Simulation summary

AlMgZr₂ (No. 65), fixed Zr₂ZnAl cell / DFT-PBEsol / electron-phonon coupling parameter 0.523 / electron mean free path at room temperature 4.558 nm
RhMoTa₆ (No. 65), fixed V₆MoRh cell / DFT (r2SCAN) / electron-phonon coupling parameter 0.245 / electron mean free path at room temperature 16.29 nm